crystal & space group & case & functional & remark & atomic p spin population ρp (PAW sphere) [electrons] \\
\hline
wurtzite gallium mononitride & - & Ca substitutional on Ga paired with an In substitutional on Ga, charge 0, spin 1/2, about C1 symmetry, nucleus: N with 4 Ga at 1.92 to 1.96 Å, 2.88 Å from the atom with the most spin & HSE & - & 0.044 \\
wurtzite aluminium nitride & P6₃mc & Zr substitutional on Al paired with a vacancy on the N sublattice, charge 0, spin 1, about Cs symmetry, nucleus: N with 4 Al at 1.90 to 1.94 Å and 1 Zr at 2.86 Å, 2.86 Å from the atom with the most spin & HSE & - & 0.026 \\
HfO2 & Pca21 & La on Hf's site next to interstitial H, charge -1, spin 1/2, about C1 symmetry, nucleus: O with 4 Hf at 2.13 to 2.23 Å and 1 H at 2.30 Å, 2.3 Å from the atom with the most spin & HSE & this charge is never the stable one; the electron may be partly the host's own & 0.028 \\